Simulation summary

DFT (r2SCAN) gives a Ga atom (bonded to 4 O and 1 H; to 5 O without the defect; 2.02 Å from the defect) at an O vacancy holding one H (charge +1; as H on metal; the missing O was bonded to 3 Ga; nearest metals Ga at 2.0 Å, Ga at 2.0 Å, Ga at 2.2 Å, Ga at 3.1 Å and Ga at 3.3 Å) in amorphous Ga₂O₃ (a-Ga₂O₃) (remark: such values missed their lab check; a learned potential made the glass) a ⁷¹Ga QCC (C_Q) of 13.7 MHz and a η (EFG) of 0.80.

r2SCAN+rVV10 predicts that the etch step *HfBr3 + HBr(g) → *HfBr3-Br + H (on 1 O), where Br is shared with Hf and Hf (HBr splitting its H-Br bond; once the site has reacted with 3 HBr) on clean amorphous HfO₂ surface (1.19 nm² cell) (remark: one patch of a glass that a learned potential made; the saddle covers only a later part of the step; the saddle may be that of another motion) has a hafnium-bromine distance in the transition-state geometry, for the bond that forms of 3.99 Å, a Br-H separation at the saddle point (bond broken in the reaction) of 2.78 Å and a lower bound on the barrier's imaginary frequency along the reaction coordinate at the transition state of 26 cm-1.

rev-vdW-DF2 predicts that the band of the O-H stretch of OH bonded to Ga (one mode per cell) at the reacting site after the step O-SiH2(NHtBu)* + H2O → O-SiH2(OH)* + tBuNH2 (earlier: SiH2(NHtBu)2 binds at O-H and loses NHtBu as tBuNH2) on amorphous InGaZnO4 with 6.9 OH per nm² (1.2 nm² cell) (remark: one small patch, and a learned potential made the glass; the product may have lower forms) has a mean length of the bonds involved in the stretch of 0.974 Å.

HISS gives an O vacancy with added F near the interface of Al2O3 on GaN(0001) (2.7 Å into the amorphous Al2O3 from interface 1, the Ga face, (0001), of GaN against Al2O3) (remark: one site in one model; includes a wider rearrangement of the stack; a lower structure may be missing; not checked against measurements) a binding energy with respect to free atomic fluorine (positive if favorable) for a Fermi level at the GaN valence band edge of 2.08 eV and a F binding energy E_b (free-atom reference, positive if bound, E_F at GaN midgap) of 4.11 eV.

r2SCAN+rVV10 with HSE06 band edges predicts that Be on Mo's site in 3R-MoS2 (R3m) (remark: a lower state may be missing; a further charge may be stable) has a q_min (lowest stable charge state) of -2 e.

DFT (r2SCAN) gives an O atom (bonded to 3 Ga; 2.68 Å from the defect) at interstitial H (charge -1; as a hydroxyl; nearest metals Ga at 2.4 Å, Ga at 2.5 Å, Ga at 2.5 Å, Ga at 2.7 Å and Ga at 2.8 Å) in a-InGaO (In:Ga = 1:5) (remark: such values missed their lab check; a learned potential made the glass; metals trap two of the electrons, and in HSE06 such forms are almost never as stable as charge +1) a ¹⁷O C_Q of 6.51 MHz and a η (EFG) of 0.44.

DFT (r2SCAN) gives an O atom (neighbours Ga at 1.83 Å (which has 4 O), Ga at 1.96 Å (4 O), In at 2.16 Å (4 O); 2.37 Å from the defect) at interstitial H (charge -1; as H on metal; nearest metals Ga at 1.7 Å, In at 1.9 Å, In at 2.3 Å, Zn at 3.2 Å and Ga at 3.5 Å) in amorphous multicomponent oxide with In, Ga and Zn cations in a mole ratio of 3:1:2 (remark: such values missed their lab check; a learned potential made the glass; usually not the lowest form at this charge) a ¹⁷O C_Q of 4.58 MHz and a η (EFG) of 0.34.

hybrid DFT (HSE06) predicts that As on N's site next to Ca on Ga's site in wurtzite GaN (P63mc) (in its lowest form at each charge) (remark: its two charges lie on unlike sites or axes; not checked against measurements) has a (+1/0) charge transition level above the VBM at -1.5% hydrostatic volume change of 0.780 eV, a (+1/0) charge transition level above the VBM at +1.5% hydrostatic volume change of 0.756 eV, a (+1/0) charge transition level above the VBM at -2% biaxial strain in the (001) plane of 1.285 eV, a (+1/0) charge transition level above the VBM at -1% strain under uniaxial stress along [100], most favorable defect orientation of 0.930 eV and a (+1/0) charge transition level above the VBM at +1% strain under uniaxial stress along [100], most favorable defect orientation of 0.750 eV.

DFT (r2SCAN) gives Al on Si's site next to As on Si's site in alpha-quartz SiO2 (P3221) (in its lowest form at each charge) (remark: the pair may not be bound; not checked against measurements) a trap level E_t − E_v (-2/0) of 4.54 eV, a pressure coefficient of the (0/-2) transition level relative to the valence band maximum of 64 meV/GPa and a pressure derivative of the (0/-2) level depth below the conduction-band minimum of 29 meV/GPa.

rev-vdW-DF2 predicts that MoOF₄ on B-precovered Mo(110) (23.2 B/nm²) (1.12 nm² cell) has a net QTAIM charge on the adsorbate of -0.62 e and a work function shift upon adsorption of 0.13 eV.

ωB97M-V/C-PCM//B3LYP-D4 predicts that Si(CH₂CH₂CF₃)(CH₃)₂-OSiH₃ (cluster model of a silylated oxide or low-k film) undergoing Si-O bond cleavage by H₃PO₄ in water (3 further explicit waters, etchant at 1 mol/L, direct path with no adduct) (remark: this method missed its lab check) has a largest free energy barrier at 25 °C measured from the reactants or any preceding minimum of 111.0 kJ/mol and a log10 of the Eyring rate constant per bond (s⁻¹) at 25 °C and 1 M etchant of -6.7.

HSE06-D3(BJ)//r2SCAN+rVV10 gives the ligand transfer F* + Sn(CH3)4 → CH3* + SnF(CH3)3, which hands CH3 to a top Hf atom (originally bonded to 6 F) on HfF4(100) (1.52 nm² cell) (remark: r2SCAN+rVV10 missed its lab check on barriers; a more strongly bound state lies off this path) a highest overall barrier between any state and a later state, with the desorption step counted of 1.74 eV.

RPBE//rev-vdW-DF2 predicts that the fragmentation Si₃H₈(a) → SiH₃SiH₂(a) + SiH₃(a) on (210)-oriented HfSi with silicon termination (axis convention b < c < a) (remark: not checked against measurements; an adsorbate has partly split) has a Δ_rE for separately adsorbed species of -0.60 eV.

HSE06//r2SCAN+rVV10 predicts that 4H-SiC(0001):H (1 ML H on the top Si layer) after substitution of 6.1 H nm⁻² by Br (0.98 nm² cell) (remark: on the hexagonally stacked one of this polytype's two terraces; r2SCAN+rVV10 missed its lab check on level shifts) has an energy of the highest occupied electronic state in the slab's upper half, with the vacuum level at zero of -7.14 eV and an E_LUMO − E_vac for the upper half of the slab of -3.65 eV.

r2SCAN ΔSCF on r2SCAN+rVV10 geometries gives a surface Al atom (bonded to F and 4 O, and to Cl of the adsorbate; 1.9 Å below the adsorbate-free surface's top heavy atom) beside intact adsorbed Cl2 on amorphous Al₂O₃ with 7.2 F atoms/nm² (coverage 0.90 per nm²) (remark: its lab check passed, but had no case like this; one small patch, and a learned potential made the glass; the surface is metastable, as it has a lower form; its calibration, in a metal, may not carry over) a BE(Al 2p3/2) relative to E_vac of the surface prior to adsorption (single-line experimental calibration) of 81.94 eV.

hybrid DFT (HSE06) gives a •N≡Ga3 center near the interface of HfO₂ on GaN(0001) (1.2 Å into the GaN from interface 2, the N face, (000-1), of GaN against HfO2, total charge +1, reaction: among the atoms of N-H + H on an anion, a step that breaks N-H and O-H and forms N-H and O-H) (remark: one path at one site in one model; a more direct path may be much lower; not checked against measurements) an E(TS) − E(neutral DB) − E(H₂, gas) − E(hole at GaN VBM) of -2.69 eV.

DFT (r2SCAN) predicts that an O atom (bonded to 4 Zn; 3.07 Å from the defect) at an O vacancy holding two H (charge 0; as two H on metals; the missing O was bonded to 4 Zn; nearest metals Zn at 1.7 Å, Zn at 2.0 Å, Zn at 2.5 Å, Zn at 3.1 Å and Zn at 3.4 Å) in amorphous In-Zn oxide (In:Zn = 1:3) (remark: such values missed their lab check; a learned potential made the glass; includes a lasting rearrangement of the glass) has a ¹⁷O C_Q of 1.50 MHz and a η (EFG) of 0.54.

DD-PBE0 on HSE06 geometries gives the vacancy-silicon pair (V_Hf–Si_Hf) in zircon-type hafnium silicate (charge -1, spin 1/2, about C1 symmetry, nucleus: Si with 4 O at 1.59 to 1.67 Å, part of the defect, 3.94 Å from the atom with the most spin) (remark: the isotropic part lacks core polarization) a ²⁹Si isotropic hyperfine coupling constant of 0.02 MHz and an anisotropic HF interaction constant b for ²⁹Si (defined by A∥ = a + 2b) of -0.22 MHz.

rev-vdW-DF2 predicts that Sc(Me-amd)Cp2 adsorbed on Al/Sc-terminated Al3Sc(111) precovered with 6.9 CH3 per nm² (2.03 nm² cell, Me-amd: N,N'-dimethylacetamidinate) has a length of the Sc–N bond in the adsorbed state of 2.19 Å, a largest C-N bond length inside the adsorbate of 1.44 Å, a largest Sc-C bond length inside the adsorbate of 2.59 Å and a maximum C-C bond length within the adsorbate of 1.51 Å.

HSE06 ΔSCF on r2SCAN geometries predicts that the silicon-hafnium pair (Si_Zr–Hf_Zr) in monoclinic zirconia (charge 0, atom: Si with 4 O at 1.64 to 1.71 Å, part of the defect) (remark: such values missed their lab check; the frozen core may make Si's shifts 10 to 20% too large) has a Si 2p core-level binding energy shift relative to substitutional Si on the Zr site in charge state 0 of 0.03 eV.

r2SCAN+rVV10 predicts that the reaction C2H5* + H* → C2H6(g) (recombinative desorption) at two top atoms that face each other across a trough (In-C2H5 and N-H) on otherwise clean InN(101̄0) surface (1.61 nm² cell) (remark: not checked against measurements) has a reaction energy including product desorption of 1.20 eV, a surface reaction energy excluding product desorption of 0.80 eV and an energy of desorption of the gaseous product of 0.40 eV.

DFT (r2SCAN) predicts that aluminum-doped GaAs (F-43m) with a dopant concentration of 3.4×10²⁰ atoms/cm³ (1.56% of the gallium replaced) (periodic array of neutral dopants, at the undoped r2SCAN lattice, no spin-orbit coupling) (remark: not checked against measurements) has an E_V(doped) − E_V(undoped) with the host cores aligned of -0.007 eV, a VBM spectral weight of 100 %, an Al character of the VBM of 0.2 %, a ΔE_C on doping (host-core aligned) of 0.015 eV, a spectral weight retained by the conduction band edge of 99 % and a CBM weight on Al of 0.3 %.

HISS gives an As dangling bond backed by one each of Al, Ga and In, with an S atom added, near the interface of Al₂O₃ on As-terminated In₀.₅Ga₀.₅As(001) (0.8 Å into the In0.5Ga0.5As from interface 2, the lower As-terminated (001) face of In0.5Ga0.5As against Al2O3) (remark: one site in one model; one charge is only metastable; a lower structure may be missing; the passivant also bonds to other atoms; the same calculation in HSE06 missed its lab check) a +1/0 CTL relative to the In₀.₅Ga₀.₅As VBM of -0.16 eV.

ωB97X-D3(BJ) predicts that the post-reaction complex for the gas-phase ligand metathesis RhCl(PF₃)₂ + Al(C₂H₅)₃ → Rh(C₂H₅)(PF₃)₂ + Al(C₂H₅)₂Cl (singlet) has a Rh-Cl bond length (bond that breaks during the reaction) of 3.74 Å, a Mayer bond order (MBO) of the Rh–Cl bond cleaved during the reaction of 0.00, an Al-C bond length (bond that breaks during the reaction) of 3.11 Å, a Mayer bond order (MBO) of the Al–C bond cleaved during the reaction of 0.04, a Rh-C bond distance (bond that forms during the reaction) of 2.10 Å and a Rh-C Mayer bond order (bond formed by the reaction) of 0.88.

r2SCAN+rVV10 predicts that the reaction Co(C5H5)(CO)* → Co(C5H5)* + CO* (further dissociation; following CoCp(CO)2 → Co(C5H5)(CO)* + CO*; the grafted Co is bonded to three Cu of the surface) on clean copper (111) surface (0.88 nm² cell) (remark: not checked against measurements) has a barrier height of 0.81 eV and a barrier for the reverse reaction of 0.20 eV.

HSE06 ΔSCF gives a Si atom (bonded to 1 H at 1.55 Å, 1 O at 1.73 Å and 3 Si at 2.41 to 2.46 Å; bonded to the added H; 0.6 Å into the Si from the interface) at interstitial H (charge -1; 0.3 Å into the Si from the interface) in a stack of SiO₂ on (110)-oriented Si (remark: atoms' shifts narrowly missed their lab check; one small model of the interface; the frozen core made Si's shifts 12% too large in test molecules) a Si 2p BE shift vs. the same atom without the defect of -0.86 eV.

HSE06 on r2SCAN geometries gives an O atom (bonded to 3 In and 1 Ga; 2.76 Å from the defect) at an O vacancy holding one H (charge -1; as H on metal; the missing O was bonded to 3 In and 1 Ga; nearest metals Ga at 1.7 Å, In at 2.0 Å, In at 2.4 Å, In at 2.7 Å and In at 2.9 Å) in a-InGaO (In:Ga = 1:1) (remark: such values missed their lab check; a learned potential made the glass; the structure isn't a minimum in HSE06; it may ionize in a larger cell; metals trap two of the electrons, and in HSE06 such forms are almost never as stable as charge +1) a ¹⁷O C_Q of 3.13 MHz.

rev-vdW-DF2 predicts that interstitial P in the subsurface of Si/Ti-terminated Ti₅Si₃(0001) (2.1 P atoms/nm², most stable site 2.15 to 4.3 Å deep) has a wavenumber ν̃ of the lowest of three localised phosphorus vibrations in a static lattice of 378 cm-1, a median of the three phosphorus vibration frequencies in the rigid-lattice approximation of 385 cm-1 and a frozen-host frequency of the hardest of the three vibrational modes of the phosphorus atom of 397 cm-1.

DD-PBE0 on HSE06 geometries gives Zr on Al's site next to a vacancy of N in wurtzite AlN (P63mc) (charge 0, spin 1, about Cs symmetry, nucleus: Zr with 4 N at 2.10 to 2.86 Å, part of the defect and with the most spin) (remark: hardly checked against measurements for such a metal; the orbital term is left out, and may be large; the isotropic part lacks core polarization) a ⁹¹Zr anisotropic hyperfine coupling constant b (A∥ = a + 2b) of -6.91 MHz.

RPBE on rescaled r2SCAN geometries predicts that an added fluorine atom in amorphous W₃₆Si₁₄N₅₀ (in one cell, at the most stable site, with nearby atoms W 2.10, W 2.17, N 2.45 Å away, without zero-point energy) (remark: not checked against measurements; a cell of the glass isn't fully settled; a learned potential made the glass) has a solution energy per atom at the most stable site relative to F₂ gas of -3.29 eV.

HSE06 on r2SCAN geometries gives a Zn atom (bonded to 4 O at 1.93 to 2.02 Å) (the higher in coupling of 2 such) in amorphous In-Ga-Zn oxide (In:Ga:Zn = 1:3:6) (defect-free, quenched sample 7) (remark: such values missed their lab check; a learned potential made the glass) a ⁶⁷Zn quadrupolar coupling constant C_Q of 16.8 MHz.

rev-vdW-DF2 gives the band of the symmetric C-H stretch of CH3 bonded to C (one mode per cell) at the reacting site after the step N-H* + Si(nPr)(OMe)3 → N-Si(nPr)(OMe)2* + MeOH on NH₂/NH-terminated β-Si₃N₄(0001) (6.0 NH₂ nm⁻², 6.0 NH nm⁻²) (1.5 nm² cell) (remark: not checked against measurements; the product may have lower forms) an IR intensity per cell with the field normal to the surface of 2.0 km/mol.